When the gas-phase reaction S(OMe)2 → S(OMe) + OMe is calculated with a collision-limit estimate on CCSD(T)//PBE0-D3(BJ) (remark: not checked against measurements), the upper-bound log10 k(p→∞) at 200 °C, with k in s⁻¹ is -10.6, the upper-bound log10 k(p→∞) at 300 °C, with k in s⁻¹ is -5.4 and the upper-bound log10 k(p→∞) at 400 °C, with k in s⁻¹ is -1.8.
When the gas-phase reaction AsMe2(SiMe3) → AsMe2 + SiMe3 is calculated with a collision-limit estimate on CCSD(T)//PBE0-D3(BJ) (remark: not checked against measurements), the upper-bound log10 k(p→∞) at 200 °C, with k in s⁻¹ is -11.7, the upper-bound log10 k(p→∞) at 300 °C, with k in s⁻¹ is -6.4 and the upper-bound log10 k(p→∞) at 400 °C, with k in s⁻¹ is -2.6.
When the gas-phase reaction ZnMe2(NHMe2) → ZnMe2 + HNMe2 is calculated with a collision-limit estimate on PBE0-D3(BJ) (remark: not checked against measurements; at the collision or kT/h limit), the upper-bound log10 k(p→∞) at 300 °C, with k in s⁻¹ is 13.1.
When the gas-phase reaction Cu(acac)(NCMe) → Cu(acac) + MeCN (NCMe: acetonitrile, acac: acetylacetonato) is calculated with a collision-limit estimate on CCSD(T)//PBE0-D3(BJ) (remark: not checked against measurements), the upper-bound log10 k(p→∞) at 200 °C, with k in s⁻¹ is 3.6, the upper-bound log10 k(p→∞) at 300 °C, with k in s⁻¹ is 5.8 and the upper-bound log10 k(p→∞) at 400 °C, with k in s⁻¹ is 7.4.
We ran a collision-limit estimate on ωB97M-V//PBE0-D3(BJ) on the gas-phase reaction ZnHMe → ZnMe + H (remark: not checked against measurements) and found that its upper-bound log10 k(p→∞) at 200 °C, with k in s⁻¹ is -20.3, its upper-bound log10 k(p→∞) at 300 °C, with k in s⁻¹ is -13.9 and its upper-bound log10 k(p→∞) at 400 °C, with k in s⁻¹ is -9.3.
We ran a collision-limit estimate on ωB97M-V//PBE0-D3(BJ) on the gas-phase reaction TaF5(thf) → TaF5 + THF (thf: tetrahydrofuran) (remark: not checked against measurements) and found that its upper-bound log10 k(p→∞) at 200 °C, with k in s⁻¹ is 4.6, its upper-bound log10 k(p→∞) at 300 °C, with k in s⁻¹ is 7.0 and its upper-bound log10 k(p→∞) at 400 °C, with k in s⁻¹ is 8.7.
We ran a collision-limit estimate on ωB97M-V//PBE0-D3(BJ) on the gas-phase reaction Nb(NEt2)5 → Nb(NEt2)4 + NEt2 (remark: not checked against measurements) and found that its upper-bound log10 k(p→∞) at 200 °C, with k in s⁻¹ is 2.1, its upper-bound log10 k(p→∞) at 300 °C, with k in s⁻¹ is 5.5 and its upper-bound log10 k(p→∞) at 400 °C, with k in s⁻¹ is 7.9.
When the gas-phase reaction GaBr3(PMe3) → GaBr3 + PMe3 is calculated with a collision-limit estimate on CCSD(T)//PBE0-D3(BJ) (remark: not checked against measurements), the upper-bound log10 k(p→∞) at 200 °C, with k in s⁻¹ is 2.4, the upper-bound log10 k(p→∞) at 300 °C, with k in s⁻¹ is 5.3 and the upper-bound log10 k(p→∞) at 400 °C, with k in s⁻¹ is 7.3.
When the gas-phase reaction GaCl2(dmae) → GaCl2 + dmae (dmae: 2-dimethylaminoethoxo) is calculated with a collision-limit estimate on ωB97M(2)//PBE0-D3(BJ) (remark: not checked against measurements), the upper-bound log10 k(p→∞) at 200 °C, with k in s⁻¹ is -32.2, the upper-bound log10 k(p→∞) at 300 °C, with k in s⁻¹ is -23.0 and the upper-bound log10 k(p→∞) at 400 °C, with k in s⁻¹ is -16.5.
When the gas-phase reaction TaCl2(NMe2)3 → TaCl2(NMe2)2 + NMe2 is calculated with a collision-limit estimate on ωB97M(2)//PBE0-D3(BJ) (remark: not checked against measurements), the upper-bound log10 k(p→∞) at 200 °C, with k in s⁻¹ is -13.1, the upper-bound log10 k(p→∞) at 300 °C, with k in s⁻¹ is -7.5 and the upper-bound log10 k(p→∞) at 400 °C, with k in s⁻¹ is -3.5.
When the gas-phase reaction SiF2Cl2 → SiF2Cl + Cl is calculated with a collision-limit estimate on r2SCAN-D4//PBE0-D3(BJ) (remark: not checked against measurements), the upper-bound log10 k(p→∞) at 200 °C, with k in s⁻¹ is -34.2, the upper-bound log10 k(p→∞) at 300 °C, with k in s⁻¹ is -25.2 and the upper-bound log10 k(p→∞) at 400 °C, with k in s⁻¹ is -18.9.
We ran a collision-limit estimate on ωB97M(2)//PBE0-D3(BJ) on the gas-phase reaction [Ti(OMe)4]2 → 2 Ti(OMe)4 (remark: not checked against measurements) and found that its upper-bound log10 k(p→∞) at 200 °C, with k in s⁻¹ is 8.7, its upper-bound log10 k(p→∞) at 300 °C, with k in s⁻¹ is 10.6 and its upper-bound log10 k(p→∞) at 400 °C, with k in s⁻¹ is 11.9.